Computed values

- Mg2Pb5S5Se2 (space group R3m): PBEsol E_f -0.8 eV atom⁻¹
- Y4HfSi3O14 (space group R-3m): SevenNet-0+D3(BJ) (machine-learned potential) E_f -3.3 eV atom⁻¹